Calculated properties

[RPBE] Mo at the (11-22)[1-100] symmetric tilt grain boundary in hcp Ru, one solute atom per 0.95 nm² (remark: only its sign in r2SCAN was checked against measurements): Δ(2γ_int) per solute atom in the Rice-Wang model, solute at its most stable site on either fracture surface (negative = embrittling) = -0.12 eV
[r2SCAN] H at the Σ3 (112)[1-10] symmetric tilt grain boundary in fcc Ir, one solute atom per 0.72 nm² (remark: only its sign was checked against measurements): solute-induced change in the work of separation per solute atom in the Rice-Wang model, solute staying where cleavage leaves it (negative = embrittling) = -1.02 eV, change in work of separation per unit area (solute left in its as-cleaved position) = -0.23 J m⁻²
[PBEsol] Al replacing Mo at the coincidence heterointerface of the tetragonal polymorph of MoSi2, (110) face, and the Ti-terminated (111) face of TiN, area per solute 0.71 nm², supercell with 4:9 surface cells, rotation angle 0.1°, in-plane strains in TiN of 0.9% and 0.6% (remark: the same calculation in r2SCAN missed its lab check; an idealized interface, with no sites tried inside the TiN; the conductor would break within itself first): Rice-Wang change in work of separation per solute atom, solute on the MoSi2 fracture surface (negative if embrittling) = -1.06 eV
[PBEsol] Ni segregated at the Σ5 (310)[001] symmetric tilt grain boundary in fcc Rh, A = 0.91 nm² per solute (remark: only its sign in r2SCAN was checked against measurements): solute-induced change in the work of separation per solute atom in the Rice-Wang model, solute staying where cleavage leaves it (negative = embrittling) = 0.16 eV
[RPBE] Mg at the fcc Cu Σ17(410)[001] symmetric tilt grain boundary, A = 0.79 nm² per solute (remark: only its sign in r2SCAN was checked against measurements): Δ(2γ_int) per solute atom in the Rice-Wang model, solute at its most stable site on either fracture surface (negative = embrittling) = 0.31 eV
[RPBE] Nb at the symmetric Σ17 [001] tilt grain boundary with (530) boundary plane in bcc Mo, A = 0.87 nm² per solute (remark: only its sign in r2SCAN was checked against measurements): solute-induced change in the work of separation per solute atom in the Rice-Wang model, solute staying where cleavage leaves it (negative = embrittling) = 0.07 eV
[RPBE] Cl on the Al sublattice at the Σ9 (221)[1-10] symmetric tilt GB of CsCl-ordered RuAl, A = 0.80 nm² per solute (remark: not checked against measurements): Δ(2γ_int) per solute atom in the Rice-Wang model, solute at its most stable site on either fracture surface (negative = embrittling) = -3.97 eV
[RPBE] Mn substituting for Al at the Σ3 (111)[1-10] symmetric tilt grain boundary in CsCl-type NiAl, one solute atom per 0.57 nm² (remark: not checked against measurements): Δ(2γ_int) per solute atom in the Rice-Wang model, solute at its most stable site on either fracture surface (negative = embrittling) = -0.08 eV
[PBEsol] Ir(111)/Ru(0001) (coherent interface, interfacial solute: Cl), 0.77 nm² of interface per solute atom, supercell with 1:1 surface cells, rotation angle 0°, in-plane strains in Ru of 0.5% and 0.5% (remark: the same calculation in r2SCAN missed its lab check; an idealized interface, with no sites tried inside the Ru; the conductor would break within itself first): Rice-Wang change in cleavage work per impurity atom (negative when embrittling), impurity left on the Ru side of the cleaved interface = -6.12 eV
[RPBE] substitutional Ti on Cu sites at the (101)[010] symmetric tilt grain boundary of θ-phase CuAl2, A = 0.92 nm² per solute (remark: not checked against measurements; a lower structure of the clean boundary exists): solute-induced change in the work of separation per solute atom in the Rice-Wang model, solute staying where cleavage leaves it (negative = embrittling) = 0.10 eV
[r2SCAN] Pb at the Σ9 (221)[1-10] symmetric tilt grain boundary in fcc Al, one solute atom per 0.96 nm² (remark: only its sign was checked against measurements): solute-induced change in the work of separation per solute atom in the Rice-Wang model, solute staying where cleavage leaves it (negative = embrittling) = -1.17 eV, change in work of separation per unit area (solute left in its as-cleaved position) = -0.20 J m⁻²
[r2SCAN] B at the Mo/TaN coincidence phase boundary, (110) plane of Mo against the N-terminated (0001) plane of WC-type TaN, area per solute 1.05 nm², supercell with 15:14 surface cells, rotation angle 0.4°, in-plane strains in TaN of 1.4% and -0.7% (remark: this method missed its lab check; an idealized interface, with no sites tried inside the TaN; the fracture surfaces are metastable): Rice-Wang change in work of separation per solute atom, solute on the TaN fracture surface (negative if embrittling) = -1.42 eV, shift in the work of separation per unit interface area due to segregation, for cleavage leaving the solute on TaN = -0.22 J m⁻²
[PBEsol] C in an interstitial position at the (113) twin GB of C54 TiSi2, areal solute density 1/0.72 nm⁻², indices referred to a cell with a < b < c (remark: not checked against measurements; the fracture surfaces are metastable): Δ(2γ_int) per solute atom in the Rice-Wang model, solute at its most stable site on either fracture surface (negative = embrittling) = -0.28 eV
[RPBE] B interstitial at the coincidence-lattice interface between Al3Sc(111) and Ru(0001), 0.87 nm² of interface per solute atom, supercell with 3:13 surface cells, rotation angle 16.1°, in-plane strains in Ru of 2.7% and 2.7% (remark: the same calculation in r2SCAN missed its lab check; an idealized interface, with no sites tried inside the Ru; the conductor would break within itself first): Rice-Wang change in work of separation per solute atom, solute on the Al3Sc fracture surface (negative if embrittling) = 0.53 eV
[PBEsol] P-segregated Ru(0001)/TaN(0001) coincidence interface, with TaN in the WC prototype and Ta-terminated, area per solute 1.01 nm², supercell with 16:13 surface cells, rotation angle 13.9°, in-plane strains in TaN of 2.2% and 2.2% (remark: the same calculation in r2SCAN missed its lab check; an idealized interface, with no sites tried inside the TaN; the conductor would break within itself first): Rice-Wang change in cleavage work per impurity atom (negative when embrittling), impurity left on the Ru side of the cleaved interface = -0.99 eV
[r2SCAN] Cl at the Cu/α-Al2O3 coincidence phase boundary, (111) plane of Cu against the Al-terminated (0001) plane of α-Al2O3, area per solute 0.72 nm², supercell with 13:4 surface cells, rotation angle 13.9°, in-plane strains in Al2O3 of -4.2% and -4.2% (remark: this method missed its lab check; an idealized interface, with no sites tried inside the Al2O3; the cell's two interfaces act on each other across the thin layer; the fracture surfaces are metastable): Rice-Wang change in cleavage work per impurity atom (negative when embrittling), impurity left on the Cu side of the cleaved interface = -3.48 eV, solute-induced change in work of separation, with the solute on the Cu side after fracture = -0.77 J m⁻²
[RPBE] copper at the coincidence-lattice interface of molybdenum (110) with the titanium-terminated (111) face of TiN, area per solute 0.98 nm², supercell with 14:13 surface cells, rotation angle 0.8°, in-plane strains in TiN of 0.2% and -2.7% (remark: the same calculation in r2SCAN missed its lab check; an idealized interface, with no sites tried inside the TiN): Rice-Wang change in cleavage work per impurity atom (negative when embrittling), impurity left on the Mo side of the cleaved interface = -0.52 eV
[r2SCAN] interstitial N at the coincidence interface of tetragonal MoSi2(110) with β-Si3N4(0001), area per solute 0.53 nm², supercell with 3:1 surface cells, rotation angle 29.9°, in-plane strains in Si3N4 of 3.1% and 2.8% (remark: this method missed its lab check; an idealized interface, with no sites tried inside the Si3N4; the fracture surfaces are metastable; includes a transfer of charge that parted faces wouldn't have): Rice-Wang change in work of separation per solute atom, solute on the Si3N4 fracture surface (negative if embrittling) = 1.32 eV, shift in the work of separation per unit interface area due to segregation, for cleavage leaving the solute on Si3N4 = 0.40 J m⁻²
[PBEsol] Mn_Si substitutional defect at the (110) twin boundary in MnP-type NiSi, A = 0.68 nm² per solute (remark: not checked against measurements; the fracture surfaces are metastable): Δ(2γ_int) per solute atom in the Rice-Wang model, solute at its most stable site on either fracture surface (negative = embrittling) = -0.17 eV
[RPBE] interstitial H at the Σ3 (112)[1-10] symmetric tilt grain boundary in fluorite CoSi2, A = 1.04 nm² per solute (remark: not checked against measurements; the fracture surfaces are metastable): Δ(2γ_int) per solute atom in the Rice-Wang model, solute at its most stable site on either fracture surface (negative = embrittling) = -1.01 eV
[RPBE] Cl substituting for Si at the coincidence interface of B20 CoSi(001) with Ta-terminated WC-type TaN(0001), area per solute 1.54 nm², supercell with 8:21 surface cells, rotation angle 0°, in-plane strains in TaN of -0.5% and -1.5% (remark: the same calculation in r2SCAN missed its lab check; an idealized interface, with no sites tried inside the TaN; the interface was relaxed in a higher electronic state; the host has moments that may be an artifact; the conductor would break within itself first): Rice-Wang change in work of separation per solute atom, solute on the TaN fracture surface (negative if embrittling) = -3.28 eV
[r2SCAN] Cl at the coincidence-site interface joining Ir(111) to TiN(001), area per solute 1.02 nm², supercell with 16:11 surface cells, rotation angle 4.3°, in-plane strains in TiN of 3.6% and 0.3% (remark: this method missed its lab check; an idealized interface, with no sites tried inside the TiN): Rice-Wang change in cleavage work per impurity atom (negative when embrittling), impurity left on the Ir side of the cleaved interface = -3.92 eV, solute-induced change in work of separation, with the solute on the Ir side after fracture = -0.61 J m⁻²
[RPBE] interstitial O at the coincidence interface of Si-terminated NiSi2(111) with Ti-terminated TiN(111), one solute atom per 0.88 nm², matched at 7:12 surface cells, rotated by 10.9°, TiN strained by -2.8% and -2.8% (remark: the same calculation in r2SCAN missed its lab check; an idealized interface, with no sites tried inside the TiN; the conductor would break within itself first): Rice-Wang change in work of separation per solute atom, solute on the TiN fracture surface (negative if embrittling) = -2.53 eV
[PBEsol] S at the Cu(001)/TiN(001) coincidence interface, area per solute 0.83 nm², supercell with 13:9 surface cells, rotation angle 33.7°, in-plane strains in TiN of 1.5% and 1.5% (remark: the same calculation in r2SCAN missed its lab check; an idealized interface, with no sites tried inside the TiN): Rice-Wang change in work of separation per solute atom, solute on the TiN fracture surface (negative if embrittling) = 0.36 eV